Simulation summary

Compound & Symmetry & System & Theory & Remark & Result & experiment \\
\hline
CdNaRbSe$_{2}$ & #119 & - & PET-OMat-S (machine-learned potential) & - & K$_{0}$ 18 GPa & - \\
AlBN$_{2}$ & #156 & (0001) plane strained biaxially by +0.5% & r2SCAN & without LO-TO splitting & highest Γ-point phonon frequency 1022 cm^-1 & - \\
NiB & Cmcm & - & HISS & - & lowest Γ-point phonon frequency excluding acoustic modes (imaginary reported as negative) 206.0 cm^-1 & - \\
ZnMg$_{4}$Se$_{5}$ & #160 & under 1.5 GPa pressure & PET-MAD-S 1.6 (machine-learned potential) & - & volume 24.9 Å³/atom & - \\
Al$_{2}$ZnTe$_{4}$ & #111 & - & r2SCAN & - & average lattice thermal conductivity at 300 K 7.821 W m-1 K-1; κ$_{ph}$(300 K) perpendicular to the c axis 8.605 W m-1 K-1; κ$_{ph}$ ∥ c at 300 K 6.252 W m-1 K-1; mean κ$_{lat}$ of the monoisotopic crystal at T = 300 K 8.154 W m-1 K-1 & - \\
zinc-blende ZnS & F-43m & - & HISS & - & calculated E$_{g}$ 3.92 eV & band gap 3.7 eV (zincblende, 300 K) \\
Zn$_{2}$PtBaSi & #107 & - & r2SCAN & - & mass density 7.920 g/cm³; ⟨d$_{NN}$⟩ 2.676 Å; a-axis length 4.453 Å; cell length c 10.39 Å; mean bond length between the Si site and its 5 nearest neighbours 2.559 Å & - \\
BaCaH2O2At2 & Cm & - & PBEsol & - & heat of formation -1.86 eV atom⁻¹ & - \\
Mg2Cd2Zn2Te5Se & Pm & - & PBEsol & - & conduction-band effective mass 0.10 m0 & - \\
SnPbZnMgSe$_{4}$ & #10 & at the lattice parameters of MgZnPbSnS$_{4}$ & r2SCAN & - & ⟨d$_{NN}$⟩ 2.690 Å; mean bond length between the Se site and its 6 nearest neighbours 2.774 Å & - \\
Mo2SiGe3 & Amm2 & - & SCAN & - & volume 14.5 Å³/atom & - \\
RbCs$_{2}$AsF$_{6}$ & #225 & - & HSE06 & - & lowest Γ-point phonon frequency excluding acoustic modes (imaginary reported as negative) -76.74 cm^-1 & - \\